First-principles data

At the rev-vdW-DF2 level, atomic H adsorbed on Al/Sc-terminated Al3Sc(111) precovered with 2.5 (MeCp) per nm² (2.03 nm² cell) (remark: the surface itself rearranges; may include a further rebuilding of the surface) shows a shortest H–Al bond length between adsorbate and surface of 1.90 Å and a shortest H–Sc bond length between adsorbate and surface of 2.03 Å. At the rev-vdW-DF2 level, atomic H adsorbed on Al-terminated θ-CuAl2(001) precovered with 16.4 H per nm² (surface cell area 1.46 nm²) (remark: the surface itself rearranges; the search may have missed a lower arrangement of the layer; may include a further rebuilding of the surface) shows a shortest H–Al bond length between adsorbate and surface of 1.60 Å. At the rev-vdW-DF2 level, AlH(CH3)2 adsorbed on Al-terminated γ-TiAl(110) precovered with 8.8 Cl per nm² (1.37 nm² cell) (remark: the surface itself rearranges; the layer rearranges into a lower form than its reference; it may split as it lands; the layer has a lower arrangement that the search missed; the search may have missed a lower arrangement of the layer; may include a further rebuilding of the surface; the layer is metastable) shows a shortest H–Al bond length between adsorbate and surface of 1.69 Å, an internal Al-C bond length of the adsorbate of 1.95 Å and an internal Al-H bond length of the adsorbate of 1.74 Å.